DFT results

Crystal & Space group & Method & Volume [Å³/atom] \\
\hline
ordered Cd0.75Zn0.25O & C2/m & DFT-PBE & 12.7 \\
LaYSc2O6 & Fm-3m & DFT-PBEsol & 12.8 \\
germanium diselenide & P-3m1 & optB88-vdW & 24.0 \\
InGa2As2Sb & I-4m2 & DFT-r2SCAN & 26.7 \\